Compound & Space group & Case & Theory & Result \\
\hline
Mo3N6TiZr2 & P312 & O-on-N substitution, substitution level 1/18 & DFT-PBEsol & density of states N(E) averaged over approximately EF ± 0.4 eV 0.343 states/eV per atom \\
Co2InY & Pmma & Ag-on-In substitution, substitution level 1/8 & DFT-r2SCAN & density of states N(E) averaged over approximately EF ± 0.4 eV 0.652 states/eV per atom; spin polarization near the Fermi level -30.10 %; highest spin moment of any atom 1.934 Bohr magnetons \\